Calculated properties

According to r²SCAN, neutral interstitial aluminum in Y<sub>3</sub>IrNi<sub>2</sub>Al<sub>3</sub> (space group P31m) (27 atoms per supercell) has a density of states within about 0.4 eV of the Fermi level of 0.580 states/eV per atom.
At the EAM (force field) level, the (0001) surface of MgAg4Al2 (space group R-3m) (6.9 Å film) (remark: doubtful: this method may have relaxed the cell to another structure than the given one) shows a surface energy of 1.1 J/m2.
According to GGA-PBEsol, the (11-20) surface of CrB<sub>2</sub> (chromium diboride) (space group R-3m) (5.8 Å thin film) has a work function of 5.1 eV. In experiments on CrB2 (P6/mmm), the work function is 3.36 eV (probably effective work function, thermionic emission).
At the r2SCAN+D3(BJ)-ATM level, the (11-20) surface of ordered Sc<sub>0.25</sub>In<sub>0.5</sub>Al<sub>0.25</sub>N (space group R3m) (6.3 Å thin film) shows an ionization energy of 4.6 eV.
At the r2SCAN+D3(BJ) level, the (100) surface of ZnVO<sub>3</sub> (space group Pnma) (7.7 Å thin film) shows a density of states within about 0.2 eV of the Fermi level of 0.201 states/eV per atom, a spin polarisation near the Fermi level of 100 % and a largest spin moment on one atom of 1.312 μB.
According to PET-OMat-S (machine-learned potential), the neutral nickel vacancy (next to 7 Cu, 1 Ni and 4 Pt) in Pt<sub>4</sub>Ni<sub>3</sub>Cu<sub>9</sub> (space group Amm2) (32 atoms per supercell, pure elements as reference) has a defect formation energy of 1.0 eV.
According to optB88-vdW, the (010) surface of ZrTe<sub>2</sub> (zirconium ditelluride) (space group C2/m) (5.8 Å thin film) has a work function of 4.7 eV.
According to r²SCAN, iridium incorporated on the copper sublattice (site 2 of 2) in famatinite-type Cu<sub>3</sub>AsSe<sub>4</sub> (1 of 12 replaced) has a substitution energy of 1.2 eV.
At the HSE level, the (100) surface of BaZnO<sub>2</sub> (barium zincate) (space group Pna2<sub>1</sub>) (9.5 Å thin film) shows an ionization energy of 3.5 eV.
At the DFT-LDA level, ordered BeSn<sub>0.5</sub>Si<sub>0.5</sub>Sb<sub>1.5</sub>As<sub>0.5</sub> (space group P1) (remark: doubtful: it includes the strain energy of another functional's geometry) shows an energy of mixing from Be2SnSiAs4 and Be2SnSiSb4 in the I-4 structure of 13.54 meV/atom.
At the GAM level, V<sub>2</sub>Si<sub>2</sub>O<sub>7</sub> (space group C2/m) shows a largest spin moment on one atom of 1.999 μB.
At the HSEsol level, bismuth incorporated on the silicon sublattice (next to 1 Co, 7 Sc and 1 Si) in Sc<sub>2</sub>CoSi<sub>2</sub> (space group C2/m) (25% Bi doping) shows a density of states within about 0.4 eV of the Fermi level of 0.399 states/eV per atom.